compound & space group & case & theory & result \\
\hline
GaAl₃PAs₃ & R3m & under biaxial strain of +2% in the (0001) plane & DFT (PBEsol) & calculated band gap 1.04 eV \\
ScInAl₄N₆ & Cm & (010) plane strained biaxially by +1.5%, remaining dimensions unchanged & DFT (PBEsol) & mean distance to the nearest neighbour 1.952 Å; shortest distance from N to its first shell of neighbours 1.910 Å; longest distance from N to its first shell of neighbours 2.203 Å \\